First-principles data

the gas-phase dissociation BMe(NH2)2⁺ → B(NH2)2 + CH3⁺ by ωB97M-V//ωB97X-D3(BJ) (remark: not checked against measurements) → dissociation energy at 0 K 5.18 eV
amorphous HfO2 surface at a coverage of 6.7 OH per nm², O atom (bonded to C, and to 2 Hf of the surface) of intact adsorbed butanal, coverage 0.84 per nm² by r2SCAN+rVV10 (remark: one small patch, and a learned potential made the glass; a bond of the surface opens) → bond length O-C 1.39 Å, shortest bond length O-Hf (to the surface) 2.16 Å, longest bond length O-Hf (to the surface) 2.30 Å, height above the adsorbate-free surface's top heavy atom -1.8 Å
gas-phase reaction ZnH(OEt) → ZnH(OH) + C2H4 by r2SCAN-D4//PBE0-D3(BJ) (remark: not checked against measurements) → reaction enthalpy at 298 K 56.4 kJ/mol
F at the Σ5 (210)[001] symmetric tilt grain boundary of Cu (fcc), substituting for Cu, 1.17 solute atoms per nm² by LAK + Landauer transport (remark: the same calculation in r2SCAN missed its lab check on pure metals' clean boundaries; may not be converged) → specific resistance added to the clean boundary's 0.114 fΩ m², specific resistance 0.260 fΩ m², mean electron reflection probability 23.1 %, Landauer conductance per area 0.8880 ×10¹⁵ S/m²